{"formula": "rhombohedral Pt₂Se₃", "sg": "R3̄m", "xc": "r2SCAN+rVV10", "ΔH_f [eV per atom]": -0.4}
{"formula": "hexagonal ErRhIn", "sg": "P6̄2m", "xc": "DFT (LDA)", "ΔH_f [eV per atom]": -0.8}
{"formula": "HoNi5Si2", "sg": "Immm", "xc": "DFT (r2SCAN)", "ΔH_f [eV per atom]": -0.6}
{"formula": "cubic Rh₇In", "sg": "Fm3̄m", "xc": "DFT (r2SCAN)", "ΔH_f [eV per atom]": -0.1}
{"formula": "CuZnS2", "sg": "I-42d", "xc": "DFT (r2SCAN)", "ΔH_f [eV per atom]": -0.6}
{"formula": "B20 CoSi", "sg": "P213", "xc": "DFT (LDA)", "ΔH_f [eV per atom]": -0.8, "lab value": "formation enthalpy -100.3 kJ/mol"}
{"formula": "cubic Ti₆ZnGa", "sg": "Pm3̄", "xc": "DFT (r2SCAN)", "ΔH_f [eV per atom]": -0.2}
{"formula": "Bi2Sb2Te3", "sg": "R-3m", "xc": "r2SCAN+rVV10", "ΔH_f [eV per atom]": -0.2}
{"formula": "triclinic ordered Hf₀.₁₂₅Ti₀.₈₇₅C₂O₆", "sg": "P1̄", "xc": "r2SCANh", "ΔH_f [eV per atom]": -2.0}
{"formula": "ZrGa2", "sg": "Cmmm", "xc": "r2SCAN+rVV10", "ΔH_f [eV per atom]": -0.6}
{"formula": "triclinic Y₁₆ZnRu₁₅O₄₈", "sg": "P1̄", "xc": "DFT (r2SCAN)", "ΔH_f [eV per atom]": -2.5}
{"formula": "orthorhombic HfTi₂Mn", "sg": "Immm", "xc": "DFT (r2SCAN)", "ΔH_f [eV per atom]": -0.1}
{"formula": "Sb2O5", "sg": "C2/c", "case": "no spin", "xc": "DFT (r2SCAN)", "ΔH_f [eV per atom]": -1.4, "lab value": "Sb2O5 (C2/c): formation enthalpy -232 kcal/mol (298 K)"}
{"formula": "InAlSb2", "sg": "I-42d", "xc": "r2SCAN+rVV10", "ΔH_f [eV per atom]": -0.2}
{"formula": "tetragonal KAg₂SbS₄", "sg": "I4̄2m", "xc": "HSE06+D3", "ΔH_f [eV per atom]": -0.5}
{"formula": "trigonal Y₉In₃O₂", "sg": "P3̄m1", "xc": "DFT (r2SCAN)", "ΔH_f [eV per atom]": -1.2}
{"formula": "orthorhombic Ba₄Cu₂Sc₂O₉", "sg": "Fmmm", "xc": "DFT (r2SCAN)", "ΔH_f [eV per atom]": -2.7}
{"formula": "alpha-CuV₂O₆", "sg": "P1̄", "xc": "r2SCAN+U+rVV10", "ΔH_f [eV per atom]": -2.0}
{"formula": "larsenite (PbZnSiO₄)", "xc": "DFT (r2SCAN)", "ΔH_f [eV per atom]": -2.2}
{"formula": "orthorhombic Rb₂CdO₂", "sg": "Pbcn", "xc": "DFT (r2SCAN)", "ΔH_f [eV per atom]": -1.2}
{"formula": "tetragonal Ag₂BeGeSe₄", "sg": "I4̄2m", "xc": "r2SCAN+rVV10", "ΔH_f [eV per atom]": -0.3}
{"formula": "hexagonal TlSc₄Se₃", "sg": "P6₃/mmc", "xc": "DFT (r2SCAN)", "ΔH_f [eV per atom]": -1.4}
{"formula": "rhombohedral Ca₄HgSe₅", "sg": "R3m", "xc": "r2SCAN+rVV10", "ΔH_f [eV per atom]": -1.6}
{"formula": "trigonal LaAl₂Si₂", "sg": "P3̄m1", "xc": "DFT (r2SCAN)", "ΔH_f [eV per atom]": -0.5}